DFT results

clean (-111)-oriented monoclinic ZrO2 surface, surface Zr atom (bonded to 7 O; 1.4 Å below the surface's top heavy atom; one of 3 alike) by r2SCAN ΔSCF on r2SCAN+rVV10 geometries (remark: its lab check passed, but had no case like this; its calibration, in a metal, may not carry over; less sure for a transition metal in a compound) → core-level Zr 3d5/2 binding energy (from the vacuum level, calibrated to one measured line) 186.50 eV